[r²SCAN] CrV3C (space group C2/m, monoclinic): states at the Fermi level per eV per atom of its element (V 3d) = 0.44, states at the Fermi level per eV per atom of its element (Cr 3d) = 0.26, states at the Fermi level per eV per atom of its element (C 2p) = 0.047
[r2SCAN+rVV10] Na2C6O6S2Cl4·2H2O (space group P21/c, monoclinic): energy of formation = -0.9 eV per atom
[r²SCAN] V2Mo (space group C2/m): energy of formation = -0.1 eV per atom
[r2SCAN+rVV10] PoSeS (space group P21/m): energy of formation = -0.1 eV per atom
[r²SCAN] SnLiKF4 (space group P21/m, monoclinic): hole mass (along b) = 0.82 m_e, hole mass (at 5° from a) = 2.8 m_e, hole mass (at 5° from the normal to the ab plane) = 29 m_e
[r²SCAN] Sc4Sn3 (space group I-43d): mean Bader basin volume (Sc) = 13.1 Å³, mean Bader basin volume (Sn) = 38.3 Å³
[r2SCAN+U] Cr2InF6 (space group C2, monoclinic): net moment = 0.0 μB per atom
[r2SCAN+rVV10] C12H12Br2N4O3 (space group P21, monoclinic): electron mass (along b) = 27 m_e
[r²SCAN] Nb3CdBi6O18 (space group P1, triclinic): electrons per atom (filled shells, Nb 4d) = 2.5, band centre from the valence band top (filled shells, Nb 4d) = -3.84 eV, electrons per atom (filled shells, O 2p) = 4.9, band centre from the valence band top (filled shells, O 2p) = -2.52 eV
[r²SCAN] samarium oxyfluoride (SmOF) (space group Pnma, orthorhombic): hole mass (along c) = 1.3 m_e, hole mass (along b) = 1.3 m_e, hole mass (along a) = 3.3 m_e
[r2SCAN+rVV10] Re2Te3S (space group P-1): field gradient Vzz (S) = -6.12 ×10²¹ V/m², field gradient's asymmetry (S) = 0.05, quadrupole coupling size (S) = 10.3 MHz, highest NQR line (S) = 5.14 MHz
[r²SCAN] ZnRhCe (space group Pnma, orthorhombic): energy of formation = -0.7 eV per atom
[r2SCAN+U] CrBaAsO6 (space group P312, trigonal): mean Bader charge (Ba) = 1.71 e, mean Bader charge (Cr) = 2.19 e, mean Bader charge (As) = 2.86 e, mean Bader charge (O) = -1.13 e
[HSE] YCeAsO2 (space group I4mm, tetragonal): calculated least direct gap = 0.58 eV, calculated band gap with spin-orbit coupling = 0.38 eV, calculated least direct gap with spin-orbit coupling = 0.39 eV
[r2SCAN+rVV10] TlK4I5 (space group I4/m, tetragonal): calculated least direct gap with spin-orbit coupling = 3.23 eV
[r²SCAN] Al9Fe2Sr (space group P6/mmm, hexagonal): elastic constant (C11) = 140 GPa, elastic constant (C12) = 63.0 GPa, elastic constant (C13) = 49.2 GPa, elastic constant (C33) = 130 GPa, elastic constant (C44) = 74.9 GPa
[r²SCAN] OsGdLi4O6 (space group C2, monoclinic): energy of formation = -2.2 eV per atom
[r2SCAN+U] SrLa2Co3O9 (space group P-1): nearest neighbours (Co–O) = 1.91 Å, nearest neighbours (La–O) = 2.58 Å, nearest neighbours (Sr–O) = 2.71 Å
[r²SCAN] Ca2GeS3 (space group Immm, orthorhombic): hole mass (along b) = 0.17 m_e, hole mass (along a) = 3.4 m_e, hole mass (along c) = 4.2 m_e
[r²SCAN] V2K2Rb2O7 (space group C2/m, monoclinic): electron mass (along b) = 3.6 m_e, electron mass (at 5° from the normal to the bc plane) = 4.7 m_e, electron mass (at 5° from c) = 10 m_e
[r²SCAN] La2OS2 (space group P21/c, monoclinic): energy of formation = -3.0 eV per atom
[r2SCAN+rVV10] C7H17Cl3NOTa (space group P-1): volume = 11 Å³ per atom
[r2SCAN shifted to the HSE06 gap] RhRa3O6 (space group C2/m, monoclinic): refractive index at long wavelengths = 2.57, electronic permittivity = 6.61, refractive index at 589 nm = 3.61, birefringence at long wavelengths = 0.103, birefringence at 589 nm = 0.637, onset of direct absorption at 1 per μm = 1.69 eV
[r2SCAN+U] V3O5F (space group C2/m, monoclinic): energy of formation = -2.6 eV per atom
[r²SCAN] MgRuCuGa (space group F-43m): colour CIELAB (L*) = 75, colour CIELAB (a*) = 2, colour CIELAB (b*) = 7, colour CIELAB (C*) = 8
[r²SCAN] PdMoP2 (space group P63/mmc, hexagonal): nearest neighbours (Mo–P) = 2.45 Å, nearest neighbours (Pd–P) = 2.49 Å
[r²SCAN] InLiGe2O6 (space group C2/c, monoclinic): energy above hull = 5 meV/atom, cohesive energy = 4.80 eV/atom, density = 4.98 g/cm³
[r2SCAN+rVV10] MnCuSrTe3 (space group P21/m, monoclinic): states at Fermi level with spin-orbit coupling = 0.55 per eV per atom
[r2SCAN+U+rVV10] Cu2Ca3O4Br2 (space group I4/mmm, tetragonal): electrons per atom (filled shells, Cu 3d) = 9.2, band centre from the valence band top (filled shells, Cu 3d) = -3.88 eV, electrons per atom (filled shells, O 2p) = 5.3, band centre from the valence band top (filled shells, O 2p) = -2.71 eV, electrons per atom (filled shells, Br 4p) = 5.7, band centre from the valence band top (filled shells, Br 4p) = -2.32 eV
[r²SCAN] CuNi5Sb2 (space group I4/mmm, tetragonal): magnetisation = 0.13 T, spin polarisation at Fermi level = -25 %
[r²SCAN] Sr3Pd3Ga2 (space group Cmcm): interband ε2 (0.5 eV) = 83, interband ε2 (0.75 eV) = 46, interband ε2 (1 eV) = 36, interband ε2 (1.25 eV) = 27, interband ε2 (1.5 eV) = 20, interband ε2 (2 eV) = 12
[r²SCAN] SnV2Ta (space group Ama2, orthorhombic): states at Fermi level with spin-orbit coupling = 0.89 per eV per atom